Computed values

Task: estimate the r2SCAN result for the (118) IrMn2 surface (space group #141).
Answer: workfunction 4.6 eV

Q: What does r²SCAN+rVV10 give for the (20-1) Sn2ZnSb2 surface (space group #12)?
A: The workfunction is 4.7 eV.

Q: What does r2SCAN give for the (015) Ni4Pr3As4 surface (space group #71) (without spin polarization)?
A: The workfunction is 4.0 eV.

Q: What does r2SCAN give for the (0001) Ni2SbTe surface (space group #187) (without spin polarization)?
A: The workfunction is 4.9 eV.

Task: estimate the r2SCAN result for the (013) BeNiW surface (space group #62) (without spin polarization).
Answer: workfunction 4.8 eV

Task: estimate the r2SCAN result for the (110) ZnPa2Si2 surface (space group #127).
Answer: workfunction 3.7 eV

Q: What does r2SCAN give for the (111) ZnFe4TiSi2 surface (space group #123)?
A: The workfunction is 4.3 eV.

Q: What does r2SCAN give for the (001) surface of MoMn2C (space group Pnma)?
A: The workfunction is 4.3 eV.

Q: What does r2SCAN give for the (111) Ga2Ni4Ca surface (space group #136) (without spin polarization)?
A: The workfunction is 3.6 eV.

Q: What does r²SCAN+rVV10 give for the (101) surface of Cd4TlBiAs4 (space group P2/m)?
A: The workfunction is 4.2 eV.

Q: What does r2SCAN give for the (210) BeCo2Ti surface (space group #225) (without spin polarization)?
A: The workfunction is 4.0 eV.

Task: estimate the r2SCAN result for the (20-1) RhEr2Si2 surface (space group #12).
Answer: workfunction 3.0 eV

Task: estimate the r2SCAN result for the (11-20) SnCo4Fe5 surface (space group #166).
Answer: workfunction 4.8 eV

Q: What does PBEsol give for the (110) Pd2CoCa2Si surface (space group #12) (without spin polarization)?
A: The workfunction is 2.8 eV.

Task: estimate the r2SCAN result for the (331) δ-titanium hydride surface.
Answer: workfunction 3.6 eV

Task: estimate the r2SCAN result for the (10-10) surface of Lu2Co3Ru (space group P63/mmc).
Answer: workfunction 3.0 eV

Task: estimate the r2SCAN result for the (001) V4CuO10 surface (space group #12).
Answer: workfunction 5.2 eV

Task: estimate the r2SCAN result for the (001) surface of Sc2PdGe (space group P21/m).
Answer: workfunction 2.8 eV

Q: What does r2SCAN give for the (210) PdVSi surface (space group #62)?
A: The workfunction is 4.7 eV.

Q: What does r²SCAN+rVV10 give for the (10-12) Co6MnSc4Si surface (space group #164)?
A: The workfunction is 3.4 eV.

Q: What does r2SCAN give for the (10-10) BeOs3Zr3Si2 surface (space group #189)?
A: The workfunction is 4.1 eV.

Q: What does r2SCAN give for the (21-30) surface of ZrTiCrMn3 (space group P63mc)?
A: The workfunction is 4.0 eV.

Experimentally, WO2 (P21/c) has a work function of 4.95 eV.
Task: estimate the r2SCAN result for the (001) tungsten dioxide surface (space group #62).
Answer: workfunction 6.1 eV

Task: estimate the r2SCAN result for the (0001) surface of Cr2Se3 (space group P-31c).
Answer: workfunction 4.8 eV

Task: estimate the r2SCAN result for the (114) surface of PaMn2Ga2 (space group I4/mmm).
Answer: workfunction 3.8 eV

Task: estimate the r2SCAN result for the (010) CuAsTe surface (space group #62).
Answer: workfunction 5.0 eV

Task: estimate the r2SCAN result for the (101) NbSi surface (space group #63).
Answer: workfunction 4.4 eV

Task: estimate the PBEsol result for the (10-17) Ta2Zr3N4 surface (space group #194).
Answer: workfunction 3.5 eV

Q: What does r²SCAN+rVV10 give for the (01-18) Sn2MgSb2 surface (space group #166)?
A: The workfunction is 4.3 eV.

Q: What does r2SCAN give for the (112) MnTiH surface (space group #51)?
A: The workfunction is 3.8 eV.

Q: What does r²SCAN+rVV10 give for the (113) InPdCoSc surface (space group #129)?
A: The workfunction is 4.1 eV.

Measurements on SnSe (Pnma) find a work function of 3.9 eV.
Q: What does r²SCAN+rVV10 give for the (311) rock-salt tin monoselenide surface (space group #225)?
A: The workfunction is 4.0 eV.